Calculated properties

At the rev-vdW-DF2//r2SCAN+rVV10 level, the reaction [C7H5O2]* + HfCl4 → Cl* + [C7H5O2]HfCl3* at a full inhibitor layer of benzoic acid (bound by PhCOOH + OH* → C7H5O2* + H2O; 5.0 per nm²), less one molecule per cell, on amorphous HfO2 with 6.7×10¹⁴ OH/cm² (1.19 nm² of surface per supercell) (remark: not checked against measurements; in the adsorbed product the ligand only bridges to the surface; one patch of a glass that a learned potential made; other bonds change too) shows a reaction energy from the separated reactants to the adsorbed products of -0.06 eV.